First-principles data

Within WC, the (110) face of CsHO (space group Pnma) (t_film = 9.2 Å) (remark: doubtful: it includes the strain energy of another functional's geometry) is found to have a surface energy of 0.19 J/m².
A neutral Ga vacancy in Ru4Zn2GaGe (space group P4/mmm) (32-atom cell, chemical potentials of the pure elements) was studied in PET-OMat-S (machine-learned potential), where its formation energy equals 3.61 eV.
V12Zn3HgN2 (space group I4mm) was studied in r2SCAN meta-GGA, where its volume equals 12.7 Å³ per atom.
Within HSE06 hybrid DFT, the (100) face of In3P2As (space group Pmn21) (t_film = 4.2 Å) is found to have a computed band gap of 2.38 eV.
A neutral Ge vacancy (4-fold site) in SrRhGe3 (space group I4mm) (25-atom cell, chemical potentials of the pure elements) was studied in PET-OMat-S (machine-learned potential), where its formation energy equals 1.39 eV.
A neutral Si-on-Mg antisite defect in MgRuCoSi (space group F-43m) (32-atom cell, chemical potentials of the pure elements) was studied in SOGGA, where its formation energy equals -2.58 eV.
Within GGA-PBEsol, Co5WSi4 (space group P4/mmm) is found to have a magnetic moment of 0.24 μB per atom.
Within GGA-PBEsol, PtAg3Zn4 (space group P4/mmm) is found to have a formation energy of -0.19 eV per atom.
A neutral Ga vacancy in Zr2Ni4GaSb (space group P-3m1) (supercell of 32 atoms) was studied in HISS, where its density of states within about 0.4 eV of the Fermi level equals 0.402 states/eV per atom.
Sb on the S site in Ba2SH2 (space group P-3m1) (1 out of 6) was studied in WC, where its computed widest gap near the Fermi level equals 1.034 eV and its computed gap between filled and empty levels equals 0.000 eV.
Within r2SCAN meta-GGA, the (10-10) face of La3RhPt2Sn3 (space group P-62m) (t_film = 6.6 Å) is found to have a density of states within about 0.2 eV of the Fermi level of 0.524 states/eV per atom.
Within GGA-PBEsol, the (100) surface of YNiO3 (space group Pnma) (8.2 Å film) is found to have a magnetic moment of 0.07 μB per atom.
The (11-20) face of InAl3N4 (space group R3m) (t_film = 4.8 Å) was studied in DFT-LDA (remark: doubtful: it includes the strain energy of another functional's geometry), where its surface energy equals 2.16 J/m².
ScCoP (space group Pnma) was studied in PBEsol+DMFT, where its largest lasting moment of a d shell in the paramagnet equals 0.213 μB, its largest instantaneous moment of a d shell equals 1.397 μB and its mass enhancement of the quasiparticles equals 1.292.
Within GGA-PBEsol, Lu on the Zr site (next to 4 Hf, 4 Zn and 4 Zr) in HfZr4Zn3 (space group P4/mmm) (1 out of 16) is found to have a density of states within about 0.4 eV of the Fermi level of 0.832 states/eV per atom.
Nb3PtS8 (space group P-3m1) was studied in rVV10, where its volume equals 20.2 Å³ per atom.
The (001) face of PdHg (space group P213) (t_film = 5.2 Å) was studied in r²SCAN+D3(BJ)-ATM+SOC, where its work function equals 4.50 eV.
The (100) face of Au5BiS4 (space group P-1) (t_film = 12.1 Å) was studied in mBEEF, where its electron affinity equals 4.91 eV.
MgSc2In (space group Fm-3m) was studied in DFT-LDA, where its density of states within about 0.4 eV of the Fermi level equals 0.810 states/eV per atom.
MgHf2Ni4Al (space group P-3m1) was studied in SevenNet-l3i5 (machine-learned potential), where its shear modulus (Hill average) equals 42.37 GPa, its Young's modulus (Hill average) equals 116.4 GPa, its elastic constant C11 equals 204.6 GPa, its elastic constant C12 equals 127.1 GPa, its elastic constant C13 equals 120.5 GPa and its elastic constant C33 equals 233.6 GPa.
A neutral As vacancy (site 1 of 2) in Sc2As (space group P-62m) (27-atom cell, Sc-rich) was studied in GAM (remark: doubtful: it includes the strain energy of another functional's geometry), where its formation energy equals 1.08 eV.
Within GW (G0W0 from r²SCAN), Ba5Bi2O2 (space group P4/mmm) is found to have a computed widest gap near the Fermi level of 0.724 eV and a computed gap between filled and empty levels of 0.724 eV.
Within PBEsol+DMFT, CoNiMn2 (space group P4/mmm) is found to have a largest lasting moment of a d shell in the paramagnet of 3.475 μB and a largest instantaneous moment of a d shell of 3.644 μB.
Within HSE12s, a neutral Zr vacancy in CaZrFe4Si4 (space group P4/mmm) (40-atom cell) is found to have a spin polarisation near the Fermi level of -8.98 % and a largest spin moment on one atom of 2.871 μB.
A neutral Zn vacancy (site 2 of 2) in Cd2HgZn2S5 (space group Cm) (30-atom cell, chemical potentials of the pure elements) was studied in PET-OMat-S (machine-learned potential), where its formation energy equals 3.99 eV.
Within r²SCAN+rVV10, the (11-20) face of SrNiF6 (space group R-3m) (t_film = 7.1 Å) is found to have a surface energy of 0.39 J/m².
Within HSE06 hybrid DFT, the (10-10) face of Sc3MnAl3Si2 (space group P-62m) (t_film = 17.1 Å) (remark: not the ground state) is found to have a work function of 3.25 eV.
The (110) surface of Ba5Ag (space group P4/mmm) (5.9 Å film) was studied in HSE06 hybrid DFT (remark: doubtful: it includes the strain energy of another functional's geometry), where its surface energy equals 0.28 J/m².
Within r2SCAN meta-GGA, the (100) face of FeRh2Ge (space group I4/mmm) (t_film = 7.9 Å) is found to have a magnetic moment of 1.07 μB per atom.
IrPd3As8 (space group R-3) was studied in PET-MAD-S 1.6 (machine-learned potential), where its formation energy equals -0.39 eV per atom.
The (11-20) surface of Hf4SbAsP2 (space group P-6m2) (9.3 Å film) was studied in r2SCAN meta-GGA, where its surface energy equals 1.72 J/m².
Within r²SCAN+D3(BJ)-ATM, Te on the P site (6-fold site) in KP (potassium monophosphide) (space group P212121) (1 out of 16) is found to have a computed widest gap near the Fermi level of 0.625 eV and a computed gap between filled and empty levels of 0.625 eV.